Calculated properties

According to DFT-HSE06, rhombohedral Ag2CoMnCl6 (R3, No. 146) has a theoretical band-gap energy of 3.7 eV.
At the DFT-HSE06 level, tetragonal BaCuAsF (P4/nmm, No. 129) shows a theoretical band-gap energy of 0.0 eV.
According to DFT-r2SCAN, monoclinic Zr2Sb (C2/m, No. 12) has a theoretical band-gap energy of 0.0 eV.
At the DFT-r2SCAN level, tetragonal CeCdSn2 (P4/mmm, No. 123) shows a theoretical band-gap energy of 0.0 eV.
According to DFT-r2SCAN, monoclinic Na2Sb4O7 (C2/c, No. 15) has a theoretical band-gap energy of 3.4 eV.
According to DFT-r2SCAN, orthorhombic Sc3MnB7 (Cmcm, No. 63) has a theoretical band-gap energy of 0.0 eV.
At the DFT-HSE06 level, orthorhombic LaFe2GeN (Cmcm, No. 63) shows a theoretical band-gap energy of 0.0 eV.
According to r2SCAN+rVV10, monoclinic Cs2PbI4 (C2/m, No. 12) has a theoretical band-gap energy of 2.8 eV.
At the r2SCAN+rVV10 level, Cd2PoSe (P-4m2) shows a theoretical band-gap energy of 0.2 eV.
At the DFT-HSE06 level, Ba8Cr3N8 (C2/m) shows a theoretical band-gap energy of 0.3 eV.
At the DFT-HSE06 level, rhombohedral Cs2Cd3ScF12 (R-3m, No. 166) shows a theoretical band-gap energy of 0.0 eV.
At the DFT-r2SCAN level, Mg6PtCu5 (Cmmm) shows a theoretical band-gap energy of 0.0 eV.
According to DFT-HSE06, rhombohedral K3Co2Br8 (R-3m, No. 166) has a theoretical band-gap energy of 0.0 eV.
At the DFT-HSE06 level, trigonal AgAlS2 (silver thioaluminate) (P3m1, No. 156) shows a theoretical band-gap energy of 2.9 eV. Experiment gives AgAlS2 (chalcopyrite, I-42d) a band gap of 3.13 eV.
At the DFT-r2SCAN level, monoclinic Sr2GdRuO6 (C2/m, No. 12) shows a theoretical band-gap energy of 1.1 eV.
At the DFT-HSE06 level, rhombohedral Li2WCl6 (R-3, No. 148) shows a theoretical band-gap energy of 1.4 eV.
According to DFT-r2SCAN, hexagonal MnPd3Cu3 (P63/m, No. 176) has a theoretical band-gap energy of 0.0 eV.
At the DFT-HSE06 level, rhombohedral Rb4CaPu3O8 (R-3m, No. 166) shows a theoretical band-gap energy of 0.0 eV.
According to r2SCAN+rVV10, K4LiPa3Se8 (R-3m) has a theoretical band-gap energy of 0.0 eV.
According to DFT-r2SCAN, monoclinic Ti4Nb2In3C3 (C2/c, No. 15) has a theoretical band-gap energy of 0.0 eV.
At the DFT-HSE06 level, hexagonal Cs2NaFeF6 (R-3m) shows a theoretical band-gap energy of 5.2 eV.
At the DFT-HSE06 level, orthorhombic AgSe (Cmcm, No. 63) shows a theoretical band-gap energy of 0.0 eV.
According to DFT-r2SCAN, tetragonal VRh5Zn2 (I4/mmm, No. 139) has a theoretical band-gap energy of 0.0 eV.
According to DFT-HSE06, monoclinic Pb2NbO2(SeO3)2Cl (P21, No. 4) has a theoretical band-gap energy of 3.6 eV. In experiments on Pb2NbO2(SeO3)2Cl (monoclinic), the band gap is 3.67 eV.
At the DFT-HSE06 level, monoclinic RbCeAlS4 (P21/m, No. 11) shows a theoretical band-gap energy of 1.4 eV.
According to DFT-HSE06, RbPuTeCl2 (Cmcm) has a theoretical band-gap energy of 1.2 eV.
According to DFT-HSE06, triclinic C19H38O7 (P1, No. 1) has a theoretical band-gap energy of 6.3 eV.
According to DFT-HSE06, triclinic C28H46Ni (P-1, No. 2) has a theoretical band-gap energy of 3.1 eV.
According to DFT-r2SCAN, orthorhombic Ca9B2C4Cl8 (Cmcm, No. 63) has a theoretical band-gap energy of 1.6 eV.
According to DFT-HSE06, triclinic C22H18 (P-1, No. 2) has a theoretical band-gap energy of 4.5 eV.
According to DFT-HSE06, orthorhombic Sr2AlSbS5 (Cmc21, No. 36) has a theoretical band-gap energy of 2.4 eV.
According to DFT-HSE06, monoclinic La2Y3N4 (C2/m, No. 12) has a theoretical band-gap energy of 0.0 eV.